Computed values

## Fe3MnSi2 in P-3m1
DFT-r2SCAN results
net magnetic moment μ: 0.51 μB per atom

## OsNb3N (110) in Im-3
DFT-r2SCAN results
γ_surf: 2.19 J m-2

## Hf8AgC4Br8 (0001) in P-3m1
the study of adsorption in HSE06+D4 (starting from r2SCAN's structures) results
energy of adsorption of hydrogen from D4-corrected HSE06: -0.52 eV
adsorption energy E_ads of OH calculated using HSE06 with the D4 dispersion correction: -0.01 eV
HSE06-D4 adsorption energy of H relative to that of OH: -0.51 eV

## La in C2/m
r2SCAN+rVV10 results
calculated band gap: 0.00 eV
expt.: La (fcc, Fm-3m): band gap = 0 eV (a metal, no gap)

## BaB5C2N2H3 in Cm
DFT-HSE06 results
calculated direct gap Eg^dir: 3.14 eV
calculated Eg (with SOC): 2.85 eV
density: 3.10 g/cm³
ΔE vs. competing phases: 35 meV/atom

## MgRb2B2O5 in C2
DFT-HSE06 results
calculated band gap: 5.03 eV

## BiY2O2 in I4/mmm
r2SCAN+rVV10 results
density: 6.98 g/cm³
ΔE vs. competing phases: -71 meV/atom
E_coh: 6.38 eV/atom
DOS at EF: 0.12 per eV per atom

## Ca4Zn2As2Te3 in P-3m1
DFT-HSE06 results
net magnetic moment μ: 0.00 μB per atom

## rutile TiO2 in P42/mnm
r2SCAN+U results
density: 4.23 g/cm³
ΔE vs. competing phases: 8 meV/atom
expt.: density = 4.17 g/cm³ (rutile, given as specific gravity)

## Sr2TaN3 in C2/c
DFT-r2SCAN results
density: 6.20 g/cm³
ΔE vs. competing phases: -156 meV/atom
E_coh: 5.68 eV/atom

## Co8OsO32S7 in P1
r2SCAN+U results
atomic volume: 11.3 A^3/atom

## chalcopyrite SnMgP2
r2SCAN+rVV10 results
net magnetic moment μ: 0.00 μB per atom